Calculated properties

1. amorphous In-Ga-Zn oxide (In:Ga:Zn = 5:1:3), O atom (bonded to 3 In and 1 Zn at 2.06 to 2.27 Å), defect-free, quenched sample 3: r2SCAN with semicore states (remark: such values missed their lab check; a learned potential made the glass) C_Q(¹⁷O) 2.51 MHz
2. free-standing (001) slab of tetragonal (P42/nmc) HfO2 with 6 cation layers, indices for (a, b, c) = (3.6, 3.6, 5.2) Å, 2 HCl(ads) per 25 Å² on each side: r2SCAN on r2SCAN+rVV10 geometries (remark: not checked against measurements; sensitive to the arrangement of H) vacuum-level difference ΔE_vac between the two sides (absolute value) 0.01 eV
3. gas-phase dissociation Rh(acac)(chd) → Rh(acac) + chd, acac: acetylacetonato, chd: 1,3-cyclohexadiene: PBE0-D3(BJ)//ωB97X-D3(BJ) (remark: not checked against measurements; a ground state's spin is unsure) bond cleavage energy at 0 K 3.19 eV
4. gaseous bis(acetylacetonato)platinum (Pt(acac)2), C atom (bonded to H and 2 C; one of 2 alike), isolated-molecule calculation: r2SCAN+rVV10 internuclear distance of the carbon-hydrogen bond 1.08 Å, carbon–carbon bond length 1.40 Å